According to r2SCAN, CrGaSiO₅ (Pnma) has a net magnetic moment μ of 0.00 μB/atom.
At the r2SCAN level, Al₄Ti₈CN₃ (P3̄m1) shows a mean atomic volume of 13.2 Å³ per atom.
According to r2SCAN+rVV10, RhBe₇Hg₃₂Se₄₀ (P4̄) has a net magnetic moment μ of 0.00 μB/atom.
According to r2SCAN, ZnMg₂Cu₃Cs₃Te₆ (Imm2) has a net magnetic moment μ of 0.00 μB/atom.
At the r2SCAN+U level, CoCd₂TeO₆ (P2₁/c) shows a modulus of rigidity (G) of 59 GPa and a Young's modulus (Y) of 158 GPa.
At the r2SCAN+rVV10, against HSE06's band edges level, a H interstitial (Hᵢ) in RuCd₂Cl₆ (Pnnm) shows a deepest defect level measured from the nearest band edge of 0.90 eV, a donor depth below Ec of 1.67 eV, an acceptor level above the VBM of 1.99 eV and a H⁺ interstitial formation energy at the valence band edge of 0.88 eV.
At the r2SCAN level, Zr₁₅Pd₂Mg₃₁O₆₄ (Pm) shows a mean atomic volume of 12.8 Å³ per atom.
At the r2SCAN level, AuPtMg₂ (P4/mmm) shows a mean atomic volume of 16.4 Å³ per atom.
At the r2SCAN+rVV10 level, SnIn₂Te (I4̄2d) shows a bulk modulus of 39 GPa.
At the r2SCAN+U level, FeB4O7 (Cmcm) shows a ΔEf of -2.46 eV/atom.
At the DD-RSH-CAM with spin-orbit coupling level, BiLiS₂ (Fd3̄m) shows a calculated Eg^dir − Eg (DD-RSH-CAM) of 0.29 eV.
According to r2SCAN, HfSc₂O₅ (Cmcm) has a calculated band gap of 5.30 eV.